Relaxed structures from a DFT study of the reaction Ta-N-H* + TaCl5 → Ta-N-TaCl4* + HCl (next cycle's ligand exchange; following N-H* + TaCl5 → N-TaCl4* + HCl and then N-TaCl4* + NH3 → N-TaCl3(NH2)* + HCl and then N-TaCl3(NH2)* + NH3 → N-TaCl2(NH2)2* + HCl and then N-TaCl2(NH2)2* + NH3 → N-TaCl(NH2)3* + HCl and then N-TaCl(NH2)3* + NH3 → N-Ta(NH2)4* + HCl; the grafted Ta is bonded to one NH of the surface) on β-Si3N4(0001) with 6.0 NH2 and 6.0 NH per nm²

They can include metastable forms, forms that only their symmetry keeps from distorting, and reference structures, such as a clean host or a free molecule. Many lattices were held, and may come from another functional. Learned potentials proposed many of the starting structures, and made any amorphous part.

A slab (5 Cl, 52 H, 73 N, 45 Si and 2 Ta atoms), relaxed in r2SCAN+rVV10 with the first 60 atoms held:
177
Lattice="13.1581 0 0 -6.5791 11.3953 0 0 0 27.5" pbc="T T F"
H 10.907 0.976 6
H 6.859 1.361 6
H 1.971 1.461 6
H 4.328 4.775 6
H 0.28 5.159 6
H 8.55 5.26 6
H -2.251 8.573 6
H 6.859 8.958 6
H 1.971 9.058 6
H 4.546 1.866 6.36
H -0.657 2.727 6.36
H 9.268 3.005 6.359
H -2.033 5.664 6.36
H 5.922 6.525 6.36
H 2.69 6.803 6.359
H 4.546 9.463 6.36
H -0.657 10.323 6.36
H -3.89 10.602 6.359
N 8.772 0 7.197
Si 10.487 0.212 7.197
Si 7.731 1.378 7.197
Si 1.52 2.207 7.197
N -0.203 2.392 7.197
N 4.609 2.426 7.197
N 8.752 2.779 7.197
N 2.193 3.798 7.197
Si 3.908 4.011 7.197
Si 1.152 5.177 7.197
Si 8.099 6.006 7.197
N -1.97 6.225 7.197
N 6.376 6.19 7.197
N 2.173 6.577 7.197
N -4.386 7.597 7.197
Si -2.672 7.809 7.197
Si 7.731 8.975 7.197
Si 1.52 9.804 7.197
N -0.203 9.989 7.197
N 4.609 10.023 7.197
N -4.406 10.375 7.197
N 4.386 0 8.649
N 10.985 1.02 8.649
N 1.97 1.372 8.649
N 6.782 1.406 8.649
Si 5.059 1.591 8.649
Si -1.152 2.42 8.649
Si 9.251 3.586 8.649
N -2.193 3.798 8.649
N 4.406 4.818 8.649
N 0.203 5.205 8.649
N 8.549 5.171 8.649
Si -1.52 5.39 8.649
Si 5.427 6.218 8.649
Si 2.672 7.384 8.649
N 4.386 7.597 8.649
N -2.173 8.617 8.649
N 1.97 8.969 8.649
N 6.782 9.003 8.649
Si 5.059 9.188 8.649
Si -1.152 10.017 8.649
Si -3.908 11.183 8.649
Si 10.49 0.197 10.099
Si 7.738 1.391 10.103
Si 1.509 2.212 10.099
N -0.216 2.393 10.091
N 4.617 2.414 10.095
N 8.76 2.792 10.095
N 2.192 3.802 10.127
Si 3.914 4 10.1
Si 1.158 5.19 10.101
Si 8.089 6.008 10.103
N -1.96 6.211 10.095
N 6.363 6.192 10.093
N 2.182 6.591 10.094
N -4.382 7.599 10.134
Si -2.661 7.798 10.108
Si 7.738 8.985 10.105
Si 1.501 9.805 10.098
N -0.223 9.991 10.094
N 4.617 10.007 10.097
N -4.4 10.39 10.096
N 2.191 11.393 10.127
N 10.987 1.002 11.547
Si -1.165 2.403 11.545
N 4.409 4.805 11.55
Si 2.67 7.402 11.549
N 4.379 0.007 11.65
N 1.957 1.385 11.552
N 6.798 1.423 11.557
Si 5.08 1.593 11.558
Si 9.244 3.602 11.558
N 10.966 3.793 11.648
N 0.215 5.224 11.557
N 8.539 5.179 11.555
Si -1.507 5.381 11.554
Si 5.423 6.205 11.556
N -2.156 8.594 11.57
N 1.939 8.969 11.554
N 6.799 9.011 11.561
Si 5.08 9.182 11.559
Si -1.172 10.013 11.554
Si -3.918 11.205 11.553
N 4.387 7.595 11.655
N -0.148 2.409 12.919
N 4.582 2.465 12.941
N 8.746 2.736 12.943
N -2.026 6.232 12.94
N 6.432 6.211 12.934
N 2.182 6.519 12.942
N -0.167 10.067 12.935
N 4.557 10.054 12.932
N -4.432 10.336 12.935
Si 10.479 0.237 13.017
Si 7.722 1.375 13.03
Si 1.547 2.211 13.018
Si 3.908 4.03 13.017
Si 1.149 5.147 13.018
Si 8.125 6.006 13.025
Si -2.672 7.814 13.044
Si 7.72 8.955 13.035
Si 1.527 9.839 12.999
N 8.775 0.011 13.165
N 2.203 3.797 13.164
N -4.379 7.601 13.189
H 9.489 2.704 13.643
H -0.564 2.978 13.649
H -2.516 5.607 13.588
H 2.982 6.384 13.569
H 6.08 6.862 13.635
H -0.457 10.824 13.561
H 4.213 1.833 13.651
H 4.245 9.431 13.672
H -3.746 10.43 13.677
H 1.781 7.905 14.094
N 10.939 1.131 14.419
N 6.735 1.262 14.435
N 2.082 1.398 14.444
N 4.318 4.963 14.406
N 8.705 5.183 14.425
N 1.918 8.895 14.392
N 6.728 8.885 14.443
H -1.311 9.172 14.396
H 11.938 1.252 14.53
N 0.23 5.18 14.477
H -0.693 5.596 14.451
N -2.121 8.569 14.498
H 8.363 4.246 14.593
H 5.302 5.107 14.595
H 1.669 0.504 14.671
H 6.119 2.023 14.682
H 6.091 9.64 14.651
H 0.287 4.391 15.106
H -2.81 8.951 15.13
H 10.563 0.668 15.245
H 7.161 0.829 15.248
H 2.159 1.984 15.266
H 3.834 4.702 15.262
H 8.662 5.735 15.273
H 7.134 8.503 15.288
H 4.053 7.235 15.496
H 0.755 6.557 15.877
H -0.347 7.725 16.096
Ta 2.184 9.016 16.307
N 0.555 7.395 16.445
N 3.648 7.606 16.362
H -0.287 10.142 16.632
N 3.419 10.515 16.717
N 0.685 10.259 16.899
H 9.676 0.008 17.082
Cl 6.224 5.724 17.056
H 4.35 10.318 17.081
H 0.429 7.092 17.408
Cl 3.064 4.891 17.699
H 0.701 10.796 17.759
Ta 4.421 6.842 18.002
Cl 5.832 8.718 18.345
Cl 2.42 8.203 18.805
Cl 4.574 6.305 20.276

A slab (5 Cl, 52 H, 73 N, 45 Si and 2 Ta atoms), relaxed in r2SCAN+rVV10 with the first 60 atoms held:
177
Lattice="13.1581 0 0 -6.5791 11.3953 0 0 0 27.5" pbc="T T F"
H 10.907 0.976 6
H 6.859 1.361 6
H 1.971 1.461 6
H 4.328 4.775 6
H 0.28 5.159 6
H 8.55 5.26 6
H -2.251 8.573 6
H 6.859 8.958 6
H 1.971 9.058 6
H 4.546 1.866 6.36
H -0.657 2.727 6.36
H 9.268 3.005 6.359
H -2.033 5.664 6.36
H 5.922 6.525 6.36
H 2.69 6.803 6.359
H 4.546 9.463 6.36
H -0.657 10.323 6.36
H -3.89 10.602 6.359
N 8.772 0 7.197
Si 10.487 0.212 7.197
Si 7.731 1.378 7.197
Si 1.52 2.207 7.197
N -0.203 2.392 7.197
N 4.609 2.426 7.197
N 8.752 2.779 7.197
N 2.193 3.798 7.197
Si 3.908 4.011 7.197
Si 1.152 5.177 7.197
Si 8.099 6.006 7.197
N -1.97 6.225 7.197
N 6.376 6.19 7.197
N 2.173 6.577 7.197
N -4.386 7.597 7.197
Si -2.672 7.809 7.197
Si 7.731 8.975 7.197
Si 1.52 9.804 7.197
N -0.203 9.989 7.197
N 4.609 10.023 7.197
N -4.406 10.375 7.197
N 4.386 0 8.649
N 10.985 1.02 8.649
N 1.97 1.372 8.649
N 6.782 1.406 8.649
Si 5.059 1.591 8.649
Si -1.152 2.42 8.649
Si 9.251 3.586 8.649
N -2.193 3.798 8.649
N 4.406 4.818 8.649
N 0.203 5.205 8.649
N 8.549 5.171 8.649
Si -1.52 5.39 8.649
Si 5.427 6.218 8.649
Si 2.672 7.384 8.649
N 4.386 7.597 8.649
N -2.173 8.617 8.649
N 1.97 8.969 8.649
N 6.782 9.003 8.649
Si 5.059 9.188 8.649
Si -1.152 10.017 8.649
Si -3.908 11.183 8.649
Si 10.49 0.202 10.097
Si 7.738 1.39 10.102
Si 1.506 2.207 10.102
N -0.219 2.394 10.094
N 4.618 2.413 10.095
N 8.757 2.793 10.095
N 2.193 3.799 10.13
Si 3.913 3.998 10.1
Si 1.158 5.187 10.102
Si 8.087 6.008 10.103
N -1.963 6.211 10.094
N 6.36 6.192 10.096
N 2.184 6.589 10.095
N -4.386 7.598 10.13
Si -2.665 7.798 10.103
Si 7.738 8.987 10.103
Si 1.505 9.804 10.099
N -0.219 9.985 10.096
N 4.616 10.011 10.094
N -4.399 10.388 10.094
N 2.191 11.394 10.128
N 10.982 1.012 11.542
N 1.957 1.374 11.55
N 6.794 1.416 11.556
Si 5.076 1.579 11.553
Si -1.162 2.41 11.557
Si 9.242 3.606 11.554
N 4.411 4.804 11.557
N 0.213 5.22 11.554
N 8.529 5.179 11.558
Si -1.508 5.387 11.558
Si 5.42 6.209 11.557
Si 2.672 7.4 11.551
N -2.169 8.597 11.559
N 1.955 8.972 11.553
N 6.794 9.013 11.557
Si 5.078 9.193 11.556
Si -1.163 9.999 11.559
Si -3.912 11.196 11.556
N -2.192 11.389 11.645
N 10.962 3.799 11.652
N 4.389 7.602 11.663
N -0.152 2.412 12.935
N 4.57 2.439 12.937
N 8.731 2.737 12.935
N 6.419 6.212 12.945
N -2.021 6.254 12.936
N 2.185 6.506 12.937
N -0.152 10.016 12.94
N 4.571 10.084 12.926
N -4.408 10.324 12.937
Si 10.466 0.255 13.01
Si 7.71 1.368 13.026
Si 1.542 2.198 13.019
Si 3.898 4.004 13.004
Si 1.137 5.143 13.019
Si 8.118 6.006 13.028
Si -2.687 7.826 13.026
Si 7.721 8.965 13.024
Si 1.542 9.826 13.007
N 8.769 0.01 13.17
N 2.198 3.792 13.165
N 8.765 7.599 13.181
H 4.137 1.808 13.616
H 9.468 2.75 13.637
H -0.488 3.081 13.63
H -2.416 5.621 13.632
H 2.961 6.413 13.592
H 6.086 6.895 13.625
H -3.662 10.298 13.634
H -0.498 10.691 13.624
H 4.277 9.461 13.673
H 1.739 7.902 14.143
N 10.901 1.102 14.431
N 6.741 1.272 14.448
N 2.134 1.385 14.419
N 0.136 5.076 14.418
N 8.669 5.189 14.443
N -2.244 8.722 14.432
N 1.98 8.88 14.399
N 6.717 8.924 14.442
N 4.373 4.859 14.452
H 5.378 4.998 14.509
H -0.516 5.839 14.544
H 1.79 0.449 14.588
H 11.84 1.41 14.627
H 6.068 2.005 14.622
H 8.34 4.251 14.625
H -1.259 8.881 14.595
H 6.174 9.766 14.607
H 10.253 1.324 15.174
H 7.255 1.025 15.288
H 2.041 1.931 15.267
H 4.06 4.336 15.266
H 0.649 4.916 15.277
H 8.665 5.748 15.288
H -2.719 8.45 15.283
H 7.242 8.728 15.291
H 5.007 7.964 15.48
H 4.188 10.865 15.542
H 4.113 6.588 15.595
N 4.276 7.501 16.031
H 0.123 10.331 16.225
Ta 2.44 8.931 16.285
N 4.038 10.202 16.325
N 0.915 10.083 16.806
N 1.739 7.153 16.888
H 4.709 7.359 16.944
Cl -0.014 0.773 16.952
H 2.293 6.379 17.232
H 0.835 7.123 17.348
H 0.831 10.522 17.716
Ta 4.925 10.843 17.941
Cl 10.04 1.321 17.971
Cl 6.514 9.038 17.958
Cl 3.173 9.227 18.808
Cl 5.316 11.157 20.234

A slab (5 Cl, 52 H, 73 N, 45 Si and 2 Ta atoms), relaxed in r2SCAN+rVV10 with the first 60 atoms held:
177
Lattice="13.1581 0 0 -6.5791 11.3953 0 0 0 27.5" pbc="T T F"
H 10.907 0.976 6
H 6.859 1.361 6
H 1.971 1.461 6
H 4.328 4.775 6
H 0.28 5.159 6
H 8.55 5.26 6
H -2.251 8.573 6
H 6.859 8.958 6
H 1.971 9.058 6
H 4.546 1.866 6.36
H -0.657 2.727 6.36
H 9.268 3.005 6.359
H -2.033 5.664 6.36
H 5.922 6.525 6.36
H 2.69 6.803 6.359
H 4.546 9.463 6.36
H -0.657 10.323 6.36
H -3.89 10.602 6.359
N 8.772 0 7.197
Si 10.487 0.212 7.197
Si 7.731 1.378 7.197
Si 1.52 2.207 7.197
N -0.203 2.392 7.197
N 4.609 2.426 7.197
N 8.752 2.779 7.197
N 2.193 3.798 7.197
Si 3.908 4.011 7.197
Si 1.152 5.177 7.197
Si 8.099 6.006 7.197
N -1.97 6.225 7.197
N 6.376 6.19 7.197
N 2.173 6.577 7.197
N -4.386 7.597 7.197
Si -2.672 7.809 7.197
Si 7.731 8.975 7.197
Si 1.52 9.804 7.197
N -0.203 9.989 7.197
N 4.609 10.023 7.197
N -4.406 10.375 7.197
N 4.386 0 8.649
N 10.985 1.02 8.649
N 1.97 1.372 8.649
N 6.782 1.406 8.649
Si 5.059 1.591 8.649
Si -1.152 2.42 8.649
Si 9.251 3.586 8.649
N -2.193 3.798 8.649
N 4.406 4.818 8.649
N 0.203 5.205 8.649
N 8.549 5.171 8.649
Si -1.52 5.39 8.649
Si 5.427 6.218 8.649
Si 2.672 7.384 8.649
N 4.386 7.597 8.649
N -2.173 8.617 8.649
N 1.97 8.969 8.649
N 6.782 9.003 8.649
Si 5.059 9.188 8.649
Si -1.152 10.017 8.649
Si -3.908 11.183 8.649
N 8.771 -0.001 10.134
Si 10.493 0.202 10.104
Si 7.738 1.391 10.103
Si 1.505 2.208 10.103
N -0.219 2.392 10.095
N 4.62 2.415 10.097
N 8.761 2.791 10.094
N 2.193 3.798 10.13
Si 3.914 3.999 10.103
Si 1.157 5.186 10.101
Si 8.087 6.006 10.101
N -1.961 6.214 10.092
N 6.361 6.19 10.095
N 2.184 6.587 10.092
N -4.385 7.597 10.129
Si -2.665 7.798 10.102
Si 7.74 8.987 10.102
Si 1.504 9.805 10.096
N -0.22 9.989 10.093
N 4.615 10.009 10.096
N -4.4 10.391 10.095
Si 2.676 7.396 11.546
N 1.951 8.966 11.547
N 4.383 0.006 11.647
N 10.99 1.003 11.557
N 1.951 1.378 11.557
N 6.797 1.419 11.559
Si 5.077 1.591 11.561
Si -1.163 2.41 11.558
Si 9.248 3.602 11.556
N -2.192 3.8 11.645
N 4.41 4.803 11.559
N 0.214 5.224 11.555
N 8.532 5.174 11.551
Si -1.508 5.389 11.555
Si 5.426 6.201 11.561
N -2.171 8.604 11.555
N 6.796 9.012 11.555
Si 5.079 9.18 11.552
Si -1.171 10.01 11.55
Si -3.916 11.201 11.558
N 4.392 7.592 11.652
N -0.157 2.429 12.938
N 4.573 2.456 12.948
N 8.762 2.717 12.935
N 6.43 6.204 12.945
N -2.019 6.257 12.933
N 2.188 6.517 12.94
N -0.158 10.037 12.925
N 4.554 10.05 12.922
N -4.41 10.325 12.939
Si 10.485 0.233 13.027
Si 7.725 1.365 13.024
Si 1.537 2.21 13.022
Si 3.901 4.025 13.023
Si 1.138 5.152 13.018
Si 8.129 6 13.022
Si -2.687 7.827 13.019
Si 7.719 8.961 13.022
Si 1.534 9.83 12.987
N 2.197 3.8 13.171
N 8.765 7.599 13.179
N 2.198 11.394 13.184
H 4.152 1.824 13.63
H 9.511 2.679 13.628
H -0.495 3.102 13.627
H -2.453 5.624 13.611
H 2.982 6.394 13.576
H -3.657 10.287 13.628
H -0.495 10.727 13.597
H 6.076 6.848 13.651
H 4.317 9.427 13.686
H 1.691 7.873 14.098
N 10.93 1.106 14.441
N 6.733 1.282 14.438
N 2.105 1.387 14.428
N 4.317 4.941 14.439
N 0.144 5.105 14.424
N 8.745 5.165 14.396
N -2.233 8.724 14.426
N 1.887 8.857 14.39
N 6.71 8.938 14.435
H 11.908 1.347 14.532
H 8.42 4.22 14.548
H -0.542 5.843 14.515
H 1.797 0.435 14.574
H 6.082 2.042 14.59
H 5.301 5.116 14.602
H -1.241 8.86 14.569
H 6.233 9.81 14.637
H 10.589 0.65 15.283
H 7.255 1.072 15.281
H 2.048 1.926 15.283
H 3.895 4.572 15.286
H 0.666 5.003 15.287
H 8.693 5.697 15.254
H -2.678 8.404 15.279
H 7.189 8.61 15.268
H 3.858 7 15.928
H 4.704 8.368 15.865
H -0.234 10.383 15.951
Ta 2.059 9.009 16.295
N 4.034 7.862 16.455
Cl 6.686 6.266 16.732
N 0.418 10.053 16.656
N 3.254 10.495 16.906
N 1.411 7.326 17.118
H 9.45 0.004 17.151
H 0.437 7.218 17.369
H 4.156 10.376 17.353
H 1.97 6.624 17.587
H 0.109 10.379 17.566
Cl 6.28 9.317 17.957
Cl 3.869 5.289 18.135
Ta 5.155 7.267 18.243
Cl 3.574 8.28 19.609
Cl 6.447 6.571 20.027

A slab (52 H, 73 N, 45 Si and 1 Ta atoms), relaxed in r2SCAN+rVV10 with the first 60 atoms held:
171
Lattice="13.1581 0 0 -6.5791 11.3953 0 0 0 27.5" pbc="T T F"
H 10.907 0.976 6
H 6.859 1.361 6
H 1.971 1.461 6
H 4.328 4.775 6
H 0.28 5.159 6
H 8.55 5.26 6
H -2.251 8.573 6
H 6.859 8.958 6
H 1.971 9.058 6
H 4.546 1.866 6.36
H -0.657 2.727 6.36
H 9.268 3.005 6.359
H -2.033 5.664 6.36
H 5.922 6.525 6.36
H 2.69 6.803 6.359
H 4.546 9.463 6.36
H -0.657 10.323 6.36
H -3.89 10.602 6.359
N 8.772 0 7.197
Si 10.487 0.212 7.197
Si 7.731 1.378 7.197
Si 1.52 2.207 7.197
N -0.203 2.392 7.197
N 4.609 2.426 7.197
N 8.752 2.779 7.197
N 2.193 3.798 7.197
Si 3.908 4.011 7.197
Si 1.152 5.177 7.197
Si 8.099 6.006 7.197
N -1.97 6.225 7.197
N 6.376 6.19 7.197
N 2.173 6.577 7.197
N -4.386 7.597 7.197
Si -2.672 7.809 7.197
Si 7.731 8.975 7.197
Si 1.52 9.804 7.197
N -0.203 9.989 7.197
N 4.609 10.023 7.197
N -4.406 10.375 7.197
N 4.386 0 8.649
N 10.985 1.02 8.649
N 1.97 1.372 8.649
N 6.782 1.406 8.649
Si 5.059 1.591 8.649
Si -1.152 2.42 8.649
Si 9.251 3.586 8.649
N -2.193 3.798 8.649
N 4.406 4.818 8.649
N 0.203 5.205 8.649
N 8.549 5.171 8.649
Si -1.52 5.39 8.649
Si 5.427 6.218 8.649
Si 2.672 7.384 8.649
N 4.386 7.597 8.649
N -2.173 8.617 8.649
N 1.97 8.969 8.649
N 6.782 9.003 8.649
Si 5.059 9.188 8.649
Si -1.152 10.017 8.649
Si -3.908 11.183 8.649
Si 10.492 0.201 10.103
Si 7.739 1.39 10.103
Si 1.504 2.21 10.1
N -0.22 2.393 10.095
N 4.617 2.414 10.095
N 8.76 2.793 10.096
N 2.193 3.799 10.131
Si 3.914 3.998 10.101
Si 1.159 5.188 10.101
Si 8.088 6.006 10.104
N -1.961 6.212 10.093
N 6.362 6.19 10.093
N 2.184 6.587 10.092
N -4.384 7.597 10.134
Si -2.662 7.798 10.105
Si 7.739 8.985 10.101
Si 1.503 9.803 10.101
N -0.221 9.989 10.094
N 4.617 10.009 10.096
N -4.401 10.39 10.094
N 2.193 11.392 10.129
Si 2.674 7.397 11.547
Si -3.914 11.207 11.548
N 4.382 0.006 11.644
N 10.991 1 11.558
N 1.949 1.382 11.555
N 6.798 1.421 11.556
Si 5.081 1.591 11.556
Si -1.165 2.408 11.557
Si 9.245 3.6 11.562
N -2.193 3.798 11.646
N 4.413 4.799 11.555
N 0.217 5.225 11.557
N 8.532 5.176 11.559
Si -1.506 5.385 11.554
Si 5.421 6.203 11.554
N 4.391 7.594 11.644
N -2.166 8.599 11.561
N 1.94 8.961 11.556
N 6.796 9.016 11.556
Si 5.075 9.182 11.554
Si -1.17 10.01 11.552
N -0.157 2.431 12.938
N 4.571 2.454 12.939
N 8.752 2.725 12.944
N 6.427 6.223 12.935
N -2.018 6.252 12.929
N 2.207 6.51 12.939
N 4.555 10.045 12.933
N -0.169 10.051 12.936
N -4.412 10.329 12.929
Si 10.474 0.228 13.026
Si 7.724 1.362 13.027
Si 1.536 2.215 13.018
Si 3.903 4.021 13.018
Si 1.145 5.161 13.019
Si 8.122 6.007 13.026
Si -2.679 7.821 13.032
Si 7.725 8.959 13.016
Si 1.523 9.814 13.011
N 2.197 3.801 13.181
N -4.386 7.602 13.194
N 2.191 11.388 13.164
H 4.182 1.821 13.637
H 9.497 2.681 13.642
H -0.499 3.105 13.624
H -2.402 5.622 13.634
H 3.009 6.379 13.565
H 6.072 6.882 13.627
H -3.678 10.354 13.63
H -0.457 10.806 13.566
H 4.214 9.417 13.658
H 1.886 7.882 14.154
N 10.914 1.106 14.443
N 6.735 1.254 14.43
N 2.088 1.379 14.431
N 4.338 4.941 14.411
N 0.147 5.122 14.427
N 8.678 5.18 14.431
N 1.942 8.885 14.412
N 6.724 8.938 14.433
H -1.345 9.201 14.43
H 11.896 1.342 14.516
H -0.5 5.892 14.546
N -2.167 8.614 14.471
H 1.707 0.454 14.586
H 6.097 2.005 14.648
H 8.373 4.231 14.594
H 5.315 5.138 14.572
H 6.128 9.749 14.552
H -2.843 8.915 15.155
H 10.618 0.587 15.269
H 7.194 0.866 15.251
H 2.028 1.937 15.274
H 3.849 4.715 15.267
H 0.669 4.969 15.282
H 8.699 5.726 15.281
H 7.23 8.728 15.285
H -0.541 8.327 16.147
H 4.683 9.404 16.144
Ta 2.012 9.179 16.338
N 3.912 9.932 16.544
N 0.17 8.546 16.84
N 1.507 11.027 16.999
H 8.756 0.363 17.2
N 2.695 7.558 17.314
H 4.256 10.405 17.371
H 0.626 11.218 17.455
H 2.094 6.816 17.642
H 3.632 7.459 17.676
H -0.212 8.388 17.764

A slab (52 H, 73 N, 45 Si and 1 Ta atoms), relaxed in r2SCAN+rVV10 with the first 60 atoms held:
171
Lattice="13.1581 0 0 -6.5791 11.3953 0 0 0 27.5" pbc="T T F"
H 10.907 0.976 6
H 6.859 1.361 6
H 1.971 1.461 6
H 4.328 4.775 6
H 0.28 5.159 6
H 8.55 5.26 6
H -2.251 8.573 6
H 6.859 8.958 6
H 1.971 9.058 6
H 4.546 1.866 6.36
H -0.657 2.727 6.36
H 9.268 3.005 6.359
H -2.033 5.664 6.36
H 5.922 6.525 6.36
H 2.69 6.803 6.359
H 4.546 9.463 6.36
H -0.657 10.323 6.36
H -3.89 10.602 6.359
N 8.772 0 7.197
Si 10.487 0.212 7.197
Si 7.731 1.378 7.197
Si 1.52 2.207 7.197
N -0.203 2.392 7.197
N 4.609 2.426 7.197
N 8.752 2.779 7.197
N 2.193 3.798 7.197
Si 3.908 4.011 7.197
Si 1.152 5.177 7.197
Si 8.099 6.006 7.197
N -1.97 6.225 7.197
N 6.376 6.19 7.197
N 2.173 6.577 7.197
N -4.386 7.597 7.197
Si -2.672 7.809 7.197
Si 7.731 8.975 7.197
Si 1.52 9.804 7.197
N -0.203 9.989 7.197
N 4.609 10.023 7.197
N -4.406 10.375 7.197
N 4.386 0 8.649
N 10.985 1.02 8.649
N 1.97 1.372 8.649
N 6.782 1.406 8.649
Si 5.059 1.591 8.649
Si -1.152 2.42 8.649
Si 9.251 3.586 8.649
N -2.193 3.798 8.649
N 4.406 4.818 8.649
N 0.203 5.205 8.649
N 8.549 5.171 8.649
Si -1.52 5.39 8.649
Si 5.427 6.218 8.649
Si 2.672 7.384 8.649
N 4.386 7.597 8.649
N -2.173 8.617 8.649
N 1.97 8.969 8.649
N 6.782 9.003 8.649
Si 5.059 9.188 8.649
Si -1.152 10.017 8.649
Si -3.908 11.183 8.649
N 8.772 -0.001 10.13
Si 10.492 0.201 10.103
Si 7.738 1.391 10.103
Si 1.505 2.208 10.102
N -0.22 2.391 10.095
N 4.618 2.414 10.095
N 8.76 2.792 10.094
N 2.192 3.799 10.132
Si 3.913 3.998 10.101
Si 1.158 5.189 10.102
Si 8.086 6.006 10.102
N -1.962 6.212 10.094
N 6.361 6.191 10.094
N 2.183 6.59 10.094
N -4.386 7.597 10.132
Si -2.665 7.797 10.101
Si 7.739 8.988 10.101
Si 1.505 9.805 10.099
N -0.219 9.989 10.092
N 4.617 10.01 10.096
N -4.4 10.391 10.095
N 4.385 0.005 11.645
N 10.989 1.001 11.556
N 1.951 1.379 11.557
N 6.797 1.422 11.556
Si 5.08 1.591 11.558
Si -1.164 2.406 11.558
Si 9.245 3.599 11.558
N 10.964 3.797 11.646
N 4.41 4.803 11.554
N 0.215 5.222 11.556
N 8.533 5.174 11.555
Si -1.506 5.383 11.554
Si 5.419 6.205 11.554
Si 2.67 7.4 11.553
N -2.168 8.601 11.554
N 1.95 8.97 11.553
N 6.796 9.016 11.556
Si 5.076 9.185 11.557
Si -1.167 10.01 11.55
Si -3.912 11.203 11.556
N 4.389 7.597 11.651
N -0.156 2.422 12.937
N 4.57 2.458 12.94
N 8.75 2.728 12.941
N -2.02 6.248 12.934
N 6.426 6.218 12.935
N 2.186 6.52 12.942
N -0.162 10.03 12.928
N 4.564 10.055 12.936
N -4.401 10.323 12.939
Si 10.479 0.236 13.029
Si 7.721 1.366 13.027
Si 1.537 2.211 13.02
Si 3.9 4.025 13.017
Si 1.142 5.158 13.019
Si 8.12 6.006 13.018
Si -2.681 7.822 13.015
Si 7.728 8.962 13.015
Si 1.53 9.822 13.005
N 8.773 0 13.172
N 2.196 3.801 13.18
N -4.385 7.598 13.181
H 4.167 1.825 13.631
H 9.508 2.672 13.625
H -0.505 3.082 13.634
H -2.439 5.616 13.618
H 2.971 6.42 13.592
H 6.086 6.897 13.616
H -3.644 10.283 13.623
H -0.497 10.726 13.598
H 4.259 9.435 13.681
H 1.726 7.927 14.26
N 10.895 1.13 14.435
N 6.729 1.272 14.427
N 2.101 1.381 14.428
N 4.335 4.947 14.417
N 0.146 5.108 14.429
N 8.68 5.178 14.426
N -2.213 8.714 14.424
N 1.922 8.924 14.436
N 6.732 8.894 14.432
H -0.524 5.859 14.531
H -1.215 8.858 14.519
H 1.783 0.43 14.559
H 11.873 1.327 14.593
H 6.08 2.017 14.632
H 8.385 4.221 14.561
H 5.319 5.133 14.56
H 6.106 9.67 14.607
H 10.431 0.785 15.275
H 7.159 0.874 15.254
H 2.02 1.917 15.282
H 3.885 4.65 15.274
H 0.669 4.978 15.287
H 8.627 5.711 15.283
H -2.603 8.345 15.283
H 7.252 8.664 15.271
H 4.65 8.262 15.77
H -0.367 10.191 15.989
Ta 2.217 9.345 16.32
N 4.189 8.877 16.433
N 0.388 10.176 16.665
H 4.864 9.149 17.136
N 2.874 11.125 17.064
H 8.843 0.449 17.425
N 1.764 7.755 17.428
H 3.819 11.271 17.397
H 0.089 10.691 17.483
H 2.457 7.139 17.825
H 0.85 7.6 17.83
